{"formula": "Ba(O2)Cl", "sg": "P-4m2", "xc": "DFT-r2SCAN", "E_form [eV per atom]": -1.80}
{"formula": "AuScGeO5", "sg": "Cm", "xc": "DFT-r2SCAN", "E_form [eV per atom]": -1.86}
{"formula": "AgInO(AsO4)", "sg": "P-1", "xc": "DFT-r2SCAN", "largest atomic magnetic moment [μB]": 0.46, "μ_0M_s [T]": 0.00, "ferromagnetic stabilization energy relative to the lowest competing magnetic order [meV per magnetic atom]": -7}
{"formula": "V2MoO8", "sg": "C2/m", "xc": "DFT-HSE06", "calculated minimum direct band gap [eV]": 1.81}
{"formula": "Na4LiMnOF5", "sg": "R3m", "xc": "r2SCAN+U", "E_form [eV per atom]": -2.77}
{"formula": "Cu3IrO5", "sg": "P-1", "xc": "DFT-r2SCAN", "calculated density [g/cm³]": 7.72, "E_compound − E_competing phases [meV atom⁻¹]": 198, "E_coh [eV per atom]": 4.30}
{"formula": "NiFeHfO5", "sg": "Pbam", "xc": "r2SCAN+U", "volume [Å3/atom]": 10.1}
{"formula": "Mg2CoSe3", "sg": "Pmmn", "xc": "r2SCAN+rVV10", "calculated density [g/cm³]": 4.76, "E_compound − E_competing phases [meV atom⁻¹]": 55, "E_coh [eV per atom]": 3.82, "density of states at the Fermi level [per eV per atom]": 0.16}
{"formula": "RuSb", "sg": "Pnma", "xc": "DFT-r2SCAN", "E_form [eV per atom]": -0.15}
{"formula": "TiW2Ni", "sg": "P4/nmm", "xc": "DFT-r2SCAN", "E_form [eV per atom]": -0.18}
{"formula": "Sr2Y2Se5", "sg": "Pbam", "xc": "DFT-r2SCAN", "E_form [eV per atom]": -2.27}
{"formula": "Co10Ni2Pd4N3", "sg": "I4/mmm", "xc": "DFT-r2SCAN", "B0 [GPa]": 212}
{"formula": "AgZnGaSe3", "sg": "Cm", "xc": "DFT-HSE06", "calculated band gap [eV]": 1.14}
{"formula": "NiTiB6N6F6", "sg": "P312", "xc": "r2SCAN+rVV10", "volume [Å3/atom]": 10.1}
{"formula": "Ba2RuO6", "sg": "Cmcm", "xc": "DFT-r2SCAN", "calculated density [g/cm³]": 6.03, "E_compound − E_competing phases [meV atom⁻¹]": 73, "E_coh [eV per atom]": 4.91, "density of states at the Fermi level [per eV per atom]": 0.39}
{"formula": "Zn3AuInO5", "sg": "P3m1", "case": "(11-20) face", "xc": "DFT-r2SCAN", "ionization energy [eV]": 4.96}
{"formula": "In5BiSe", "sg": "Pm", "xc": "r2SCAN+rVV10", "calculated band gap [eV]": 0.00}
{"formula": "Mn2InC", "sg": "R-3m", "xc": "DFT-r2SCAN", "largest atomic magnetic moment [μB]": 2.43, "μ_0M_s [T]": 0.00, "absolute spin polarisation at the Fermi level [%]": 0.00, "ferromagnetic stabilization energy relative to the lowest competing magnetic order [meV per magnetic atom]": -36.1}
{"formula": "La3Zn3Si2", "sg": "Cmcm", "xc": "DFT-r2SCAN", "volume [Å3/atom]": 24.1}
{"formula": "orthorhombic-II hafnium oxide", "case": "(001) face", "xc": "DFT-r2SCAN", "surface energy σ [J m-2]": 1.21}
{"formula": "MgNi2Fe2Sn2Se7", "sg": "Immm", "xc": "r2SCAN+rVV10", "E_form [eV per atom]": -0.49}
{"formula": "MnFe3In4O12", "sg": "C2/c", "xc": "r2SCAN+U+rVV10", "shear modulus μ [GPa]": 66, "modulus of elasticity in tension [GPa]": 178}
{"formula": "ZnBe2S3", "sg": "P42/mnm", "xc": "r2SCAN+rVV10", "E_form [eV per atom]": -1.08}
{"formula": "NiMo3Te4", "sg": "P1", "xc": "r2SCAN+rVV10", "E_form [eV per atom]": -0.25}